Simulation summary

[RPBE] S at the Σ7 (111) twist grain boundary in fcc Cu, one solute atom per 1.16 nm² (remark: the same calculation in r2SCAN missed its lab check): E_seg at the most favorable segregation site, relative to a substitutional site in bulk Cu (negative if bound) = -0.44 eV